Calculations on ScMgBi2 (P-3m1) with r²SCAN+rVV10 yield a shear modulus of 17 GPa and a modulus of elasticity in tension of 47 GPa.

With DFT-r2SCAN, we obtain for Ca₄GeSi (P2₁/m) a shear modulus of 24 GPa and a modulus of elasticity in tension of 59 GPa.